DFT results

## HfNbCN (space group No. 160)
DFT-PBEsol results
lattice parameter a: 3.164 Å
c: 15.57 Å
calculated density: 10.97 g/cm3
⟨dNN⟩: 2.227 Å
min. C–1NN distance: 2.207 Å
longest C bond length in the first coordination shell: 2.239 Å

## Nd₂CuS₄ (neodymium copper sulfide) (space group No. 139)
SevenNet-0 (machine-learned potential) results
G_Hill: 23.78 GPa
Hill-averaged Young's modulus: 65.83 GPa
single-crystal elastic constant C11: 172.3 GPa
single-crystal elastic constant C12: 53.04 GPa
single-crystal elastic constant C13: 60.90 GPa
single-crystal elastic constant C33: 159.0 GPa

## In₈TeSSe₆ (space group No. 160), -2% biaxial strain in the (0001) plane
PBE+D3(BJ) results
CBM effective mass: 0.10 m_e

## TaTiSi2 (space group Cmmm)
DFT-PBEsol results
atomic volume: 14.9 Å^3/atom